optB88-vdW//rev-vdW-DF2 run on Langmuir–Hinshelwood step Ir(CH2CHCH2)3* + O* → Ir(CH2CHCH2)2(CH2CHCH)* + OH* on the (111) surface of Ir precovered with 5.0 O per nm², 1.61 nm² cell (remark: the same calculation in rev-vdW-DF2 missed its lab check on clean surfaces' barriers; the barrier may be too high, as the path starts above the reactants' lowest state) finished: activation barrier from the separately adsorbed reactants = 1.20 eV